First-principles data

crystal	space group	system	functional	remark	formation energy [eV/atom]
GaMgZn2	Pmma	-	r2SCAN	-	-0.04
Co3RuSc4	P4/mmm	-	RPA@r²SCAN	doubtful: it includes the strain energy of another functional's geometry	-0.36
S2Se4TaZr2	P3m1	-	LDA	doubtful: it includes the strain energy of another functional's geometry	-1.21
Hf2ZrSiC4	P3m1	P3m1 order with 10% unlike pairs	r2SCAN	-	-0.34
FePdPt6	P4/mmm	-	SCAN	doubtful: it includes the strain energy of another functional's geometry	-0.24
AuMn5	Cmmm	-	r2SCAN	-	-0.12
Cs2LiYI6	Fm-3m	-	r2SCAN	-	-1.83
FH3Pb	Pnma	-	rMS-RPBEl	doubtful: it includes the strain energy of another functional's geometry	-0.11
In4NbRh6Ti	Cmmm	-	PET-MAD-S 1.6 (machine-learned potential)	doubtful: it relaxed to a cell whose proportions differ from the given one's by over 8%	-0.60
Mg2Rh2Sn	P-3m1	-	r2SCAN	-	-0.46
Al2InZr	P4/mmm	-	PBEsol	-	-0.35
BiO6SrTa	P312	-	LDA	doubtful: it includes the strain energy of another functional's geometry	-2.46
FeHf2Si2	Immm	-	r2SCAN	-	-0.70
CaGeNaTl	F-43m	-	PET-OMat-S (machine-learned potential)	-	-0.27
BaCaO4Sn	Cmc21	-	SevenNet-0 (machine-learned potential)	-	-2.36
Nb3PtS8	P-3m1	-	LDA	doubtful: it includes the strain energy of another functional's geometry	-1.02
KBi2NbO6	R3	-	LAK	doubtful: it includes the strain energy of another functional's geometry	-2.00
InSiP	R3m	-	SCAN	-	-0.16
InGa3PAs3	P3m1	-	r2SCAN	-	-0.40
CaO6SnTe	P312	-	PBEsol	-	-1.89
CoFe2Ni5	Cmmm	-	PET-OMat-S (machine-learned potential)	-	-0.06
I6MgPb2	C2/m	-	MS-PBEl	doubtful: it includes the strain energy of another functional's geometry	-0.79
CdMgTe3Zn	P63mc	-	r2SCAN	-	-0.71
S2Sc2Se	R-3m	-	r²SCAN+D3(BJ)	-	-2.11